compound	case	method	remark	result
bare Ru(0001)	reaction AlMe2(OiPr) → AlMe(OiPr)* + Me* (AlMe2(OiPr) = isopropoxodimethylaluminium) at a full inhibitor layer of butanethiol (bound by BuSH → C4H9S* + ½ H2; 5.7 per nm²), 1.57 nm² cell, gas at 10 Pa	transition-state theory on rev-vdW-DF2//r2SCAN+rVV10	not checked against measurements; an unconfirmed saddle; the inhibitors move aside, over an unknown barrier; with estimated vibrations	log10 of the rate constant from the adsorbed state in s⁻¹ at 250 °C -13.2
the gas-phase reaction [TaF5]2 → 2 TaF5	-	a collision-limit estimate on ωB97M(2)//PBE0-D3(BJ)	not checked against measurements	log10 of the upper limit to the high-pressure-limit rate constant (s⁻¹) at 200 °C 6.0; log10 of the upper limit to the high-pressure-limit rate constant (s⁻¹) at 300 °C 8.2; log10 of the upper limit to the high-pressure-limit rate constant (s⁻¹) at 400 °C 9.7